Calculated properties

Within r2SCAN molecular dynamics, one impact of a neutral 75 eV Ar atom on fluorine-terminated silicon (100) in the 2×1 reconstruction (one F at each end of every dimer) (incident along the surface normal, on a trajectory passing 1.31 Å from the Si atom 2.5 Å below the top and 0.63 Å from the Si atom 3.9 Å below the top, substrate at 0 K, at the moment of maximum force on the projectile) (remark: one trajectory, not a mean) is found to have a force on the incident particle of 95.6 eV/Å, a distance between the projectile and the nearest Si atom of 1.30 angstrom and a kinetic energy of the projectile of 21.07 eV.